Simulation summary

WZn2O4 (space group C2/c, no. 15) / PET-MAD-S 1.6 (machine-learned potential) / volume per atom 13.4 Å³/atom
Zn4Pd5Ta (space group P4/mmm, no. 123) / PET-MAD-S 1.6 (machine-learned potential) / volume per atom 14.4 Å³/atom
Zn2Cs2STe2 (space group C2/m, no. 12) / r²SCAN+D4 / volume per atom 33.7 Å³/atom
Hg2ZnCo3Zr3 (space group Amm2, no. 38) / PBEsol / volume per atom 16.2 Å³/atom